| Crystal | System | Theory | Average bond length l_av of La [Å] |
|---|---|---|---|
| La-doped polar orthorhombic ZrO2 (Pca2₁) with La on 6.25% of cation sites and charge-compensating vacancies on 1.56% of O sites | (111)-oriented film at -3% biaxial strain, single Zr30La2O63 special quasirandom structure | r²SCAN+rVV10 | 2.397 |